MoO2Cl2* → MoO2Cl* + Cl* on the Si-terminated tetragonal MoSi2(112) surface / optB88-vdW//rev-vdW-DF2 (remark: the same calculation in rev-vdW-DF2 missed its lab check) / activation barrier from the adsorbed reactant 0.22 eV / energy of the transition state relative to the gas-phase reactant -2.80 eV
RuAl (Pm-3m), Mo migration by the vacancy mechanism, on Al's site, paired with a vacancy of Al / PBEsol on r²SCAN geometries (remark: not checked against measurements; activation energies built on it missed their lab check) / migration barrier (in all three dimensions) 4.04 eV / top of the highest hop in which the guest moves (above the lowest guest-vacancy pair) 4.04 eV
adsorbate-free NiSi(010) (space group Pnma, shortest lattice parameter b), etch step CH3F(g) → CH3 (on 2 Ni) + F (on 1 Si) (CH3F breaking its C-F bond), 1.13 nm² cell / r²SCAN+rVV10 (remark: the surface is metastable, as it has a lower form) / F-C distance at the transition state (a bond that the reaction breaks) 1.77 Å / lower bound on the transition state's imaginary frequency 888 cm-1
the aqueous conversion of [Ca(C2H6O7P2)(H2O)5] (capped trigonal prismatic, singlet, ligand bound by 2 phosphoryl O, protonated at alcohol O and phosphoryl O ×2) to [Ca(C2H6O7P2)(H2O)4] (octahedral, singlet, ligand bound by 2 phosphoryl O, protonated at alcohol O and phosphoryl O ×2), balanced by liquid water; ligand, in any protonation state: 1-hydroxyethane-1,1-diphosphonate / LC-ωPBE-D3(BJ)/SMD//B3LYP-D4 with no outer waters (remark: not checked against measurements) / standard Gibbs energy change at 25 °C 11.5 kJ/mol
methylated amorphous SiO2 (a model of SiOCH), with 2.8 Si-CH3 and 1.4 OH per nm², reaction O-H* + Ge2H6 → O-GeH2(GeH3)* + H2, 1.45 nm² cell, gas at 10 Pa / transition-state theory on optB88-vdW//r²SCAN+rVV10 (remark: r2SCAN+rVV10 missed its lab check on sticking probabilities; one patch of a glass that a learned potential made; the slab may have a lower form) / log10 of the net rate per site in s⁻¹, ignoring competing reactions (150 °C) -15.2 / log10 of the net rate per site in s⁻¹, ignoring competing reactions (250 °C) -12.3 / log10 of the net rate per site in s⁻¹, ignoring competing reactions (350 °C) -10.3 / log10 of the net rate per site in s⁻¹, ignoring competing reactions (450 °C) -8.8
4H-carborundum, Ga(Si)-H(i) pair, 4H polytype, charge 0, C1 symmetry, local vibrational mode: the highest of 3, mainly a stretch of C-H / PBEsol at r²SCAN's lattice (remark: rough, as the stretch pulls hard on its neighbours) / harmonic wavenumber 2721 cm-1
gas-phase WOCl2 fragmenting into WCl2 and atomic oxygen / B2GP-PLYP-D3(BJ)//ωB97X-D3(BJ) (remark: not checked against measurements; a ground state's spin is unsure) / bond dissociation energy at 0 K 7.90 eV
the gas-phase reaction Mo(NMe2)6 + NH3 → Mo(NH2)(NMe2)5 + HNMe2 / ωB97M-V//PBE0-D3(BJ) (remark: not checked against measurements; the barrier from the reactants' complex may be much higher) / activation enthalpy at 298 K (one step, from separated reactants) 253.5 kJ/mol / Gibbs energy of activation at 298 K and 1 bar (one step, from separated reactants) 305 kJ/mol / Gibbs energy of activation at 500 K and 1 bar (one step, from separated reactants) 338 kJ/mol / Gibbs energy of activation at 700 K and 1 bar (one step, from separated reactants) 371 kJ/mol
an adatom of Cl on free-standing monolayer MoSi2N4 / HSE06 hybrid DFT / most stable charge with Fermi level in mid gap -1 e / highest stable charge 0.00 e / lowest stable charge -1 e
N3≡Ga• dangling bond near the SiO2/GaN polar-face interfaces, 0.6 Å into the GaN from interface 1, the Ga face, (0001), of GaN against SiO2 / HSE06 hybrid DFT (remark: one site in one model; one charge is only metastable; this method failed its lab check on Si and SiC) / transition level above valence band of GaN (0/-1) 3.57 eV
aqueous conversion of [Fe(OH)3(H2O)]⁻ (distorted tetrahedral, quintet) to [Fe(OH)3]⁻ (trigonal planar, quintet), balanced by liquid water / PBE0-D3(BJ)/SMD//B3LYP-D4 with no outer waters (remark: not checked against measurements) / standard Gibbs energy change at 25 °C -21.4 kJ/mol
polar Pca2₁ Hf0.5Zr0.5O2 with cation-site fractions of 6.25% Ca and 12.5% Nb, stress-free, one quasi-random Hf13Zr13Nb4Ca2O64 cell, single domain, axis 1 the long one and 3 along the polarization as counted from fluorite / r2SCAN meta-GGA (remark: not checked against measurements) / elastic constant C11 323 GPa / elastic constant C22 370 GPa / elastic constant C33 361 GPa / elastic constant C23 121 GPa / elastic constant C13 92 GPa / elastic constant C12 122 GPa